harmonic transition-state theory on optB88-vdW//rev-vdW-DF2 predicts that the loss of one H atom from adsorbed CHCHCHCHCCHC to the Ru(10-11) surface, leaving CHCCHCHCCHC* and H* (remark: the same calculation in rev-vdW-DF2 missed its lab check on barriers; close to its periodic image, so may depend on the cell's size) has a lg(k_fwd/s⁻¹) at 200 °C of 10.3, a lg(k_fwd/s⁻¹) at 300 °C of 10.8, a lg(k_fwd/s⁻¹) at 400 °C of 11.1 and a 300 °C reverse rate constant per site at unit coverages, log10(k/s⁻¹) of 6.9.